Simulation summary

At the r2SCAN level, Re substituting for Ir in IrO2 (P42/mnm) (1 in 8) shows a DOS within ~0.4 eV of E_F of 0.423 states/eV per atom, a spin polarization near E_F of 1.00 % and a largest local magnetic moment (spin contribution) of 0.753 μ_B.